DFT results

We ran r²SCAN+rVV10 on antiperovskite AlLa3C and found that its shear elastic modulus is 37 GPa and its Young's modulus E is 93 GPa.
When CdAg2SiTe4 (space group I-4) (temperature: 600, bands: hse06, carriers: electrons, doping: 19) is calculated with phonons at Γ and the response to a field (r²SCAN+rVV10), the static dielectric constant used in AMSET is 11.2 and the ħω_po is 18 meV.
When a (11-23)-oriented surface of In2RbAs2 (space group P6_3/mmc) is calculated with r²SCAN+rVV10, the E_surf is 0.48 J/m2.
We ran r²SCAN+DMFT at 600 K with J = 1 eV and a fixed double counting, paramagnetic, with an assumed rate for phonons on W2MoMn3B4 (space group Amm2) (j: 1.0, double counting: fixed, bands: r2scan, kelvin: 600) and found that its paramagnetic-state electrical resistivity at 600 K from dynamical mean-field theory is 144 μΩ·cm and its paramagnetic DMFT Seebeck coefficient at 600 K is 7 uV/K.
When In2PtSr (space group Cmcm) is calculated with G₀W₀@r²SCAN, the inelastic lifetime τ of 2 eV electrons in the G0W0 approximation is 11.1 fs, the electron λ_inel (2 eV, G₀W₀) is 5.1 nm, the electron λ_inel (5 eV, G₀W₀) is 1.1 nm, the G0W0 hole lifetime at 2 eV is 6.6 fs and the inelastic mean free path (IMFP) of 2 eV holes from G₀W₀ is 3.0 nm.
When Li8CaZn4 (space group I4/mmm) is calculated with r2SCAN meta-GGA, the theoretical density is 2.55 g/cm3, the energy above the convex hull of competing phases is 6 meV atom⁻¹, the atomisation energy per atom is 1.72 eV per atom and the D(EF) is 0.39 per eV per atom.
When a (100)-oriented surface of GeMoO4 (space group I4_1md) is calculated with r2SCAN meta-GGA, the E_surf is 1.07 J/m2.
We ran r2SCAN meta-GGA on a (100)-oriented surface of Au2Ca5N4 (space group P4/ncc) (remark: may be polar) and found that its E_surf is 0.88 J/m2.